r2SCAN+U gives SrV4O8 (C2/m, #12) a calculated energy gap of 0.48 eV.
PBE0 predicts that AgAlSiO4 (R3c, #161) has a calculated energy gap of 4.98 eV.
GGA-PBEsol predicts that Sr3Ta2O7 (I4/mmm, #139) has a calculated energy gap of 0.00 eV.
HSE gives GaV3O8 (Cm) a calculated energy gap of 2.19 eV.
r²SCAN gives ordered Ga0.5Al0.5Sb (R3m, #160) a calculated energy gap of 0.66 eV.
HSE predicts that CeMo6S8 (R-3) has a calculated energy gap of 0.00 eV.
HSE gives half-Heusler ScPtSb a calculated energy gap of 0.94 eV.
HSE gives Ca2MgWO6 (P21/c) a calculated energy gap of 4.87 eV.
r²SCAN predicts that Sm2Pt3Ge5 (Ibam, #72) (remark: 4f levels left out) has a calculated energy gap of 0.00 eV.
r²SCAN predicts that La3Re2O10 (C2/m, #12) has a calculated energy gap of 0.49 eV.
HSE predicts that SrCaMgP2 (Cmc2_1, #36) has a calculated energy gap of 1.76 eV.
r²SCAN predicts that NaScHfO4 (Pmc2_1, #26) has a calculated energy gap of 4.70 eV.
optB86b-vdW predicts that HfAg (P4/nmm, #129) has a calculated energy gap of 0.00 eV.
r²SCAN predicts that VCrGeC (P-3m1, #164) has a calculated energy gap of 0.00 eV.
HSE gives Ba2Ca2As2O (I4/mmm) a calculated energy gap of 1.12 eV.
HSE gives Ba2InTaO6 (Fm-3m, #225) a calculated energy gap of 5.94 eV.